First-principles data

Calculations on interstitial H in amorphous Ga-Zn oxide (Ga:Zn = 2:1) (168-atom sample no. 4, Fermi level at the conduction band minimum, against ½H2) with DFT-r2SCAN (remark: a learned potential made the glass; the activation energy is too high, to judge by measurements) yield an E_f + Em (lowest formation energy, long-range migration barrier), q = +1 of 0.62 eV.

Calculations on H at an interstitial site in amorphous In-Ga-Zn oxide (In:Ga:Zn = 5:1:3 at. ratio) (model 4 (168 atoms/cell), Fermi level at EC, reservoir ½H2) with HISS (remark: a learned potential made the glass; the activation energy is too high, to judge by measurements) yield an E_f + Em (lowest formation energy, long-range migration barrier), q = +1 of 0.49 eV.

With DD-PBE0, we obtain for H at an interstitial site in amorphous In-Ga-Zn oxide (In:Ga:Zn = 1:1:2 at. ratio) (model 3 (162 atoms/cell), Fermi level at EC, reservoir ½H2) (remark: a learned potential made the glass; the activation energy is too high, to judge by measurements) an E_f + Em (lowest formation energy, long-range migration barrier), q = +1 of 0.57 eV.

Calculations on interstitial H in amorphous In-Zn-O with an In/Zn atomic ratio of 2/1 (model 3 (168 atoms/cell), Fermi level at EC, reservoir ½H2) with HISS (remark: a learned potential made the glass; the activation energy is too high, to judge by measurements) yield an E_f + Em (lowest formation energy, long-range migration barrier), q = +1 of 0.20 eV.

Calculations on oxygen vacancy in low-density amorphous InGaZnO4 (5.53 g/cm³) (model 4 (168 atoms/cell), Fermi level at EC, reservoir ½O2) with DFT-HSE06 (remark: a learned potential made the glass; not checked against measurements; corrected for the glass's own relaxation) yield an E_f + Em (lowest formation energy, long-range migration barrier), q = +2 of 3.84 eV.

Calculations on oxygen vacancy in amorphous mixed Ga–Zn oxide, metal ratio Ga:Zn = 1:2 (model 6 (156 atoms/cell), Fermi level at EC, reservoir ½O2) with HISS (remark: a learned potential made the glass; not checked against measurements) yield an E_f + Em (lowest formation energy, long-range migration barrier), q = +2 of 5.86 eV.

Calculations on oxygen vacancy in amorphous mixed In–Ga oxide, metal ratio In:Ga = 1:1 (model 3 (180 atoms/cell), Fermi level at EC, reservoir ½O2) with DD-PBE0 (remark: a learned potential made the glass; not checked against measurements; the highest saddle's energy is only estimated; corrected for the glass's own relaxation) yield an E_f + Em (lowest formation energy, long-range migration barrier), q = +2 of 4.29 eV.

Calculations on H at an interstitial site in amorphous In-Ga-Zn oxide (In:Ga:Zn = 1:2:1 at. ratio) (model 3 (171 atoms/cell), Fermi level at EC, reservoir ½H2) with HISS (remark: a learned potential made the glass; the activation energy is too high, to judge by measurements) yield an E_f + Em (lowest formation energy, long-range migration barrier), q = +1 of 1.07 eV.

With DFT-r2SCAN, we obtain for interstitial H in amorphous In-Ga-Zn oxide (In:Ga:Zn = 1:3:6) (154-atom sample no. 5, Fermi level at the conduction band minimum, against ½H2) (remark: a learned potential made the glass; the activation energy is too high, to judge by measurements) an E_f + Em (lowest formation energy, long-range migration barrier), q = +1 of 0.27 eV.

Calculations on an O vacancy in amorphous In-Ga oxide (In:Ga = 2:1) (180-atom sample no. 2, Fermi level at the conduction band minimum, against ½O2) with DFT-r2SCAN (remark: a learned potential made the glass; not checked against measurements; the highest saddle's energy is only estimated) yield an E_f + Em (lowest formation energy, long-range migration barrier), q = +2 of 2.90 eV.

With HSE06 (relaxed in HSE06), we obtain for an O vacancy in amorphous In-Ga-Zn oxide (In:Ga:Zn = 3:1:2) (mean over samples, Fermi level at the conduction band minimum, against ½O2) (remark: a learned potential made the glass; not checked against measurements) an E_f + Em (lowest formation energy, long-range migration barrier), q = +2 of 3.05 eV.